Computed values

With WC, we obtain for the (11-20) surface of Ba2PtAl [R3m] (4.4 Å film) a surface energy per unit area of 0.63 J/m².
Calculations on the (110) Ca2ScPd3 surface [P4/mmm] (9.5 Å film) with r2SCAN+SOC yield a surface energy per unit area of 0.86 J/m².
With HSE, we obtain for the (010) surface of Sr5AgO6 [C2/m] (10.5 Å film) (remark: doubtful: it includes the strain energy of another functional's geometry) a surface energy per unit area of 1.12 J/m².
Calculations on the (110) TiV2Cr surface [P4/mmm] (6.2 Å film) with PET-OMat-S (machine-learned potential) yield a surface energy per unit area of 2.24 J/m².
Calculations on the (001) KInS surface [Cmcm] (12.0 Å film) with PET-OMAD-S (machine-learned potential) yield a surface energy per unit area of 0.25 J/m².
Calculations on the (010) surface of SrCF [C2/m] (8.1 Å film) with SevenNet-0 (machine-learned potential) yield a surface energy per unit area of 0.52 J/m².
Calculations on the (010) Sr2Cu2HfSe5 surface [C2/m] (6.0 Å film) with r²SCAN yield a surface energy per unit area of 0.74 J/m².
With GGA-PBEsol, we obtain for the (101) ScTe4 surface [P4/mcc] (9.7 Å film) a surface energy per unit area of 0.38 J/m².
With BLYP, we obtain for the (10-10) surface of Mg3RhCu2In3 [P-62m] (6.6 Å film) (remark: doubtful: it includes the strain energy of another functional's geometry) a surface energy per unit area of 0.57 J/m².
Calculations on the (010) CdHg2Se3 surface [Cc] (6.5 Å film) with GGA-PBEsol yield a surface energy per unit area of 0.29 J/m².
Calculations on the (101) surface of ZrTa2Al4 [I4/mmm] (12.6 Å film) with HSE (remark: doubtful: it includes the strain energy of another functional's geometry) yield a surface energy per unit area of 2.09 J/m².
With r²SCAN, we obtain for the (10-10) surface of Sc2Mn3Ge [P63/mmc] (12.7 Å film) (remark: doubtful: it includes the strain energy of another functional's geometry) a surface energy per unit area of 1.65 J/m².